Simulation summary

Within r2SCAN, a complex of Mg incorporated on the Al sublattice and an Al vacancy in α-Al2O3 (R-3c) (in its lowest form at each charge) (remark: the pair may not be bound; the supercell may bias an open shell's anisotropy; not checked against measurements) is found to have a slope of the formation energy with tensile biaxial strain in the (001) plane (charge -2, Fermi level at the valence band top) of -309 meV/%, a slope of the formation energy with tensile strain under uniaxial stress along [100] (charge -2, Fermi level at the valence band top, minimum over orientations) of -129 meV/% and a slope of the formation energy with tensile strain under uniaxial stress along [100] (charge -2, Fermi level at the valence band top, maximum over orientations) of -85 meV/%.